DFT results

| Formula | Space group | Method | Remark | Heat of formation [eV/atom] |
|---|---|---|---|---|
| Mg₃CdSSeTe₂ | Cm | DFT-PBEsol | - | -0.90 |
| BaInN | P4/nmm | DFT-PBEsol | - | -0.43 |
| Ca₄Zn₂SbAsBi₂ | Cm | DFT-PBEsol | - | -0.78 |
| MnCuPt₈ | P4/m | MACE-MPA-0 (machine-learned potential) | not the ground state | -0.15 |
| CaThF₆ | Fm3̄m | DFT-HSE06 | - | -4.19 |
| HfTi2Fe3Al6 | Imm2 | DFT-HSE06 | - | -0.04 |
| SnGe₃Te₄ | P3m1 | DFT (LDA) | doubtful: it includes the strain energy of another functional's geometry | 0.04 |
| ScNbMn₂ | P4/mmm | r2SCAN+rVV10 | - | -0.01 |